formula & space group & functional & plasma frequency ωp [eV] & rms electron group velocity at EF [×10⁵ m/s] & resistivity–mean free path product (ρλ) [×10⁻¹⁶ Ω m²] & min. plasma freq. [eV] & maximum plasma frequency [eV] & best-axis ρλ [×10⁻¹⁶ Ω m²] \\
\hline
Co2Si3 & P-4c2 & r²SCAN & 3.50 & 3.31 & 15.5 & 2.83 & 3.80 & 13.1 \\
Pd3Sb & Pmmn & r²SCAN & 5.25 & 5.73 & 11.6 & 4.00 & 6.28 & 8.37 \\
Ca2RhIrO6 & C2/m & r²SCAN & 1.28 & 1.68 & 57.3 & 0.34 & 1.90 & 25.6 \\
PdCu9Au2 & P4/mmm & r²SCAN & 6.25 & 9.53 & 12.8 & 6.06 & 6.34 & 12.2 \\
Ba4Sr5Ca3 & P-1 & r²SCAN & 0.78 & 1.76 & 165 & 0.70 & 0.85 & 146 \\
Ca5Ge2P & Pbam & r²SCAN & 2.65 & 7.41 & 52.1 & 0.15 & 4.58 & 17.4 \\
Cu5ZnAl4 & P4/mmm & r²SCAN & 6.22 & 9.12 & 13.3 & 6.19 & 6.24 & 12.9 \\
Zr5RuRh4 & P4/mmm & r²SCAN & 5.40 & 4.83 & 8.60 & 5.20 & 5.50 & 8.28 \\